{"formula": "InGaZnO₄ (amorphous, quench rate = 270 K/ps)", "case": "Zn atom (bonded to 5 O; 3.82 Å from the defect) at interstitial H (charge -1; as H on metal; nearest metals Zn at 1.7 Å, In at 1.8 Å, Ga at 3.0 Å, Zn at 3.0 Å and Ga at 3.5 Å)", "xc": "HSE06 on r2SCAN geometries", "remark": "such values missed their lab check; a learned potential made the glass; usually not the lowest form at this charge", "⁶⁷Zn C_Q [MHz]": 21.6}